- one Na atom on suspended single-layer 1H-WSe₂ with a vacancy cluster of one W plus its six nearest-neighbour Se atoms, where it lands, in a periodic sheet of 74 atoms: HSE06+rVV10 on r2SCAN+rVV10 geometries HOMO level, with the atom-side vacuum level as zero -5.39 eV, LUMO energy relative to the vacuum level on the atom's side -4.75 eV
- gaseous VF⁺, quartet, cation of: vanadium monofluoride: ωB97X-D3(BJ) ZPE correction 0.049 eV, vibrational constant ωe 791 1/cm
- RhCl(CO) adsorbed on Rh(111) with an Cl precoverage of 3.0 nm⁻², 1.01 nm² cell: r2SCAN+rVV10//rev-vdW-DF2 (remark: the same calculation in rev-vdW-DF2 missed its lab check on clean surfaces; the slab's lower magnetic state isn't used) formation energy E_f with respect to solid rhodium and gaseous CH₄, H₂O, HCl and H₂ 0.40 eV, adsorption energy relative to that on the clean surface (positive = destabilized) 0.03 eV
- monoclinic zirconium(IV) oxide, complex formed by an O vacancy and a Zr vacancy (VO–VZr), charge -1, spin 1/2, on the O site with 3 Zr at a mean 2.09 Å, about C1 symmetry: PBEsol on HSE06 geometries (remark: this charge is never the stable one) N↑ − N↓ summed over all O atoms 1.03 electrons, N↑ − N↓ summed over all Zr atoms -0.03 electrons
- α-cristobalite SiO2(101) with 4.9 single silanols per nm², band of the umbrella of CH3 bonded to C (one mode per cell) at the reacting site after the step O-H* + Si(nPr)Cl3 → O-Si(nPr)Cl2* + HCl, 1.6 nm² cell: rev-vdW-DF2 (remark: not checked against measurements; the product may have lower forms) IR intensity per cell from the dynamic dipole normal to the surface 1.4 km/mol
- amorphous Si₂N₂O surface terminated with 1.7 NH₂, 3.4 OH and 3.4 NH groups per nm², reaction Mo(CO)6 → Mo(CO)5* + CO, 1.18 nm² cell, gas at 10 Pa: transition-state theory on ωB97M-V//r2SCAN+rVV10 (remark: r2SCAN+rVV10 missed its lab check on sticking probabilities; its edge-sharing tetrahedra may be unusually reactive; one patch of a glass that a learned potential made; the slab has a lower form) Arrhenius activation energy of the reaction from the adsorbed state at 250 °C 1.21 eV, log10 k_fwd (k_fwd in s⁻¹, adsorbed reactant) at 250 °C 1.5, log10 of the reverse rate constant in s⁻¹ at 250 °C 7.6, log10 of the reaction probability at 250 °C -9.9
- bare TiSi₂ (001) substrate (C54 phase), C atom (bonded to H, 2 C and Co, and to Ti of the surface; C-C 1.45 Å, C-Co 2.00 Å, C-surface Ti 2.45 Å) of intact adsorbed CoCp2, coverage 0.64 per nm²: r2SCAN ΔSCF on r2SCAN+rVV10 geometries (remark: not checked against measurements; the thin slab distorts; the surface is metastable, as it has a lower form; partly dissociated, with a bond stretched by over 18%) C 1s CLS relative to C coordinated to 4 H in an isolated CH₄ molecule, with the pre-adsorption surface work function added -2.79 eV, carbon 1s chemical shift (initial-state part, relative to carbon bonded to 4 H in CH₄ vapour, after adding the work function of the surface without adsorbates) 0.99 eV, final-state (FS) term of the C 1s CLS (ref. C bound to 4 H in CH₄ gas, adsorbate-free surface WF added) -3.78 eV
- amorphous In-Ga oxide (In:Ga = 1:1), Ga atom (bonded to 4 O; 3.53 Å from the defect) at an O vacancy holding one H (charge -1; as H on metal; the missing O was bonded to 1 In and 2 Ga; nearest metals Ga at 1.9 Å, Ga at 2.1 Å, In at 2.2 Å, In at 3.5 Å and Ga at 3.7 Å): HSE06 on r2SCAN geometries (remark: such values missed their lab check; a learned potential made the glass; metals trap two of the electrons, and in HSE06 such forms are almost never as stable as charge +1; the sign means little, as η is near 1) ⁷¹Ga quadrupolar coupling constant C_Q 13.3 MHz
- diamond cubic elemental silicon, complex formed by Ag at a substitutional site and H in an interstitial position (Ag_Si–Hᵢ), charge +1, spin 1/2, about C1 symmetry, nucleus: Si with 3 Si at 2.31 to 2.38 Å and 1 Ag at 2.40 Å, 4.16 Å from the atom with the most spin: PBEsol on HSE06 geometries spin density integrated over the atom's Voronoi cell 0.080 electrons
- clean Mo(110), MoF6 adsorbed, 1.12 nm² cell: transition-state theory on r2SCAN+rVV10 Arrhenius parameter Ea of molecular desorption at 250 °C 3.31 eV, log10 of the pre-exponential for desorption of the adsorbed molecule without reaction, in s⁻¹, at 250 °C 16.1, common logarithm of k_des in s⁻¹ for the molecularly adsorbed species leaving intact at 150 °C -23.4, common logarithm of k_des in s⁻¹ for the molecularly adsorbed species leaving intact at 250 °C -15.9, common logarithm of k_des in s⁻¹ for the molecularly adsorbed species leaving intact at 350 °C -10.8, common logarithm of k_des in s⁻¹ for the molecularly adsorbed species leaving intact at 450 °C -7.1
- the reaction CHOH* → CH* + OH* on N-terminated ε-TaN(10-11): optB88-vdW//rev-vdW-DF2 (remark: not checked against measurements) surface reaction energy ΔE, each adsorbate in its own cell -2.37 eV
- anatase titanium(IV) oxide, Ti-site Cu (CuTi), charge +1, spin 2, about Cs symmetry, nucleus: O with 1 Cu at 1.97 Å and 2 Ti at 2.09 to 2.28 Å, 1.97 Å from the atom with the most spin: HSE06 (remark: a lower, rearranged state exists) site-projected net spin of p character (PAW sphere) 0.808 electrons
- reaction TiF₄* + AlCl₃* → AlCl₃F* + TiF₃* on the Al-terminated Al₃Ti(110) surface: rev-vdW-DF2 Ti-F separation at the saddle point for the dissociating bond 2.99 Å, TS F···Al distance (bond formation) 2.11 Å, magnitude of the imaginary vibrational wavenumber at the saddle point, slab kept rigid 106 1/cm, net Bader charge of the adsorbate at the transition state -3.37 e, ZPE correction to the forward barrier -0.02 eV
- Pt surface vacancy on Pt₂Si(101) (I4/mmm, Pt-terminated), ideal cut, lowest-energy termination: RPBE + transition-state theory with r2SCAN vibrations (remark: the same calculation in r2SCAN missed its lab check on pure metals' adatoms; this ideal face wouldn't be stable in equilibrium) log10 of the single-defect diffusivity transverse to [010] in cm² s⁻¹ at 300 °C -10.8
- SiH2(NEt2)2 adsorbed on fluorinated wurtzite ZnO(10-10), with 11.9 F per nm², coverage 0.50 per nm², reacted: its Si on 1 F, rearranged, and in the adsorbate 1 Si-H bond opened and 1 N-H bond formed, and in the surface 1 Zn-F bond opened and 1 Zn-F bond formed: RPBE-D3//r2SCAN+rVV10 (remark: not checked against measurements; electrons probably enter the slab's conduction band, so it's sensitive to the cell and method; the surface is metastable, as it has a lower form; other products may be lower) reactive adsorption energy from the gas (negative if exothermic) -1.88 eV
- substitutional S at the Mo site in a freestanding 2H-MoS₂ monolayer under a compressive biaxial strain of 2%: HSE06 (remark: such sites, shapes and spins missed their lab check) M_tot (spin only, q = +1) 1 Bohr magnetons, M_tot (spin only, q = -1) 1 Bohr magnetons, M_tot (spin only, q = -2) 0.0 Bohr magnetons
- Al3Nb [I4/mmm], Ti on Al's site, the 2b Al site, D022 structure: RPBE + defect scattering theory (remark: not checked against measurements; only the initial slope, as a whole at.% may add far less) isotropic average of the dilute-limit defect resistivity per at.% 62.5 μΩ cm per at.%
- amorphous form of InGaZnO₄, O atom (bonded to 3 In and 1 Ga; 3.47 Å from the defect) at interstitial H (charge +1; as a hydroxyl; nearest metals Ga at 2.3 Å, In at 2.6 Å, Ga at 2.6 Å, Zn at 2.7 Å and Ga at 2.9 Å): HSE06 on r2SCAN geometries (remark: such values missed their lab check; a learned potential made the glass) ¹⁷O NMR quadrupolar coupling parameter C_Q -1.75 MHz
- freestanding HfO₂ membrane with (1̄01) faces and 8 cation layers, derived from the monoclinic P21/c polymorph, at -1.5% biaxial strain, bare: HSE06 on r2SCAN+rVV10 geometries (remark: not checked against measurements; the k-mesh can miss a band edge) ionisation energy I (mean of top and bottom faces) 7.37 eV, electron affinity averaged over both surfaces 1.96 eV, theoretical band-gap energy (counting any surface states) 5.41 eV
- H-transfer step from adsorbed CH₂C(CH)CH₂ to the Ru(101̄1) surface, CH₂C(CH)CH₂* → CH₂C(C)CH₂* + H*: optB88-vdW//rev-vdW-DF2 (remark: not checked against measurements) surface reaction energy ΔE, each adsorbate in its own cell -0.46 eV
- Al-terminated Al₃Ta(110) with an adlayer of N(CH₃)₃, 1.4 nm² cell: optB88-vdW//rev-vdW-DF2 (remark: not checked against measurements) ΔE_ads per adsorbate (mean, 0.7 nm^-2, negative = exothermic) -1.14 eV, ΔE_ads per adsorbate (mean, 1.4 nm^-2, negative = exothermic) -1.10 eV, ΔE_ads per adsorbate (mean, 2.2 nm^-2, negative = exothermic) -1.05 eV, ΔE_ads per adsorbate (mean, 2.9 nm^-2, negative = exothermic) -0.90 eV
- RuAl [Pm-3m], in compression along [110], other stresses relaxed: r²SCAN (remark: run without spin, though a magnetic state lies lower at the highest stress) dilatation ΔV/V0 at an applied compressive strain of 0.8% -0.4 %, dilatation ΔV/V0 at an applied compressive strain of 2% -0.9 %, dilatation ΔV/V0 at an applied compressive strain of 4% -1.7 %, dilatation ΔV/V0 at an applied compressive strain of 6% -2.4 %, dilatation ΔV/V0 at an applied compressive strain of 8% -3.0 %, dilatation ΔV/V0 at an applied compressive strain of 10% -3.3 %
- elementary step *MoO₂Cl₂ → *MoOCl₂ + *O on tetragonal-phase MoSi₂(110) with mixed Mo/Si termination: harmonic transition-state theory on r2SCAN+rVV10//rev-vdW-DF2 (remark: the same calculation in rev-vdW-DF2 missed its lab check on barriers; it probably has a faster way to split) log10 kf(200 °C) in s⁻¹ 9.9, log10 kf(300 °C) in s⁻¹ 10.5, log10 kf(400 °C) in s⁻¹ 10.9, log10 of the backward rate constant in site⁻¹ s⁻¹ at 300 °C and unit coverages 7.0, log10 of the reactive sticking coefficient at 300 °C 0.0
- Bi adatom on free-standing 1L 1H-WS₂ with one V_W point defect: r2SCAN+rVV10 (remark: this method missed its lab check) binding energy at the most stable site, relative to the free atom (positive = bound) 2.90 eV, saddle-point energy for permeation relative to the free atom -0.76 eV, energy at the most stable site relative to bulk Bi -0.35 eV, E_f of the penetration transition state (μ_Bi = bulk Bi) 1.79 eV, ΔE_min (ref. adatom on pristine sheet) -2.62 eV, energy change from an adatom on the pristine sheet to the transition state for crossing the sheet -0.49 eV
- hydroxylated α-Al2O3(0001), with 15.3 bridging OH per nm², reaction OH* + aniline → NHPh* + H2O (surface group's replacement), 1.37 nm² cell: ωB97M-V//r2SCAN+rVV10 (remark: not checked against measurements; the product isn't quite the equation's) energy of the separated products relative to the separated reactants 2.67 eV, ΔE_rxn from the separated reactants to the adsorbed products, prior to desorption 1.43 eV, desorption energy E_des (gaseous product) 1.24 eV
- isolated indium atom adsorbed on the graphene basal plane: r2SCAN+rVV10 d_min(adatom–C) at the lowest-energy adsorption site 2.78 Å, height above the topmost atom of the clean surface at the most stable adsorption site 2.39 Å, Bader charge at the most stable site 0.69 e, abs(ms) of the adatom from Hirshfeld partitioning, lowest-energy adsorption site 0.00 Bohr magnetons
- MgO (magnesium monoxide) [Fm3̄m, No. 225], primary knock-on oxygen atom, bonded to 6 Mg, 184-atom cell at 0 K, kicked about 3° off [100], 3° from pointing at a bonded neighbour, on a line that passes 0.1 Å from the Mg atom 2.1 Å ahead, one trajectory after a recoil of 106 eV: r2SCAN molecular dynamics excess potential energy over the defect-free crystal at t = 312.77 fs 25.09 eV
- amorphous Ga-Zn oxide (Ga:Zn = 5:1), Ga atom (neighbours O at 1.86, 1.87, 1.91 and 1.91 Å; nearest metal Ga at 2.84 Å; 1.83 Å from the defect) at an O vacancy (charge +1; the missing O was bonded to 3 Ga; nearest metals Ga at 1.7 Å, Ga at 1.8 Å, Ga at 2.3 Å, Ga at 3.4 Å and Ga at 3.4 Å): HSE06 on r2SCAN geometries (remark: not checked against measurements; a learned potential made the glass; this method's Ga and In couplings were 30 to 70% too small in two measured radicals; the isotropic part lacks core polarization; this form is never the stable one in HSE06) ⁶⁹Ga Fermi-contact hyperfine constant 332 MHz, smallest-magnitude principal value of the ⁶⁹Ga hyperfine tensor 302 MHz, ⁶⁹Ga hyperfine tensor eigenvalue of second-largest magnitude 306 MHz, largest-magnitude principal value of the ⁶⁹Ga hyperfine tensor 389 MHz
- single gas-phase pair of neutral Ge and Ag atoms, lowest electronic state found: scalar-relativistic r2SCAN HOMO level at 2.2 Å separation -4.44 eV
- gas-phase reaction CH3NC(CH3)NCH2 → CH3CNCH3 + CH2N: a collision-limit estimate on PBE0-D3(BJ) with Lindemann falloff (remark: not checked against measurements) log10 of the upper-bound first-order rate constant (s⁻¹) at 300 °C under 100 Pa of N₂ -8.6
- Ta5N6 [P63/mcm], interstitial Al: r²SCAN partial charge on aluminum from Bader analysis 2.52 e, Al site moment, m(Al) 0.0 Bohr magnetons, defect relaxation volume 2.7 Å3, nearest Al–N separation 2.04 Å
- gaseous Rh(NMe2)2, name: bis(dimethylamido)rhodium: PBE0-D3(BJ)//ωB97X-D3(BJ) (remark: not checked against measurements) vertical ionisation energy (VIE) 6.77 eV, vertical EA 0.86 eV